Computed values

Sn2Te3 (R-3m), sheet, 3 layers
functional: r2SCAN+rVV10
calculated band gap: 0.00 eV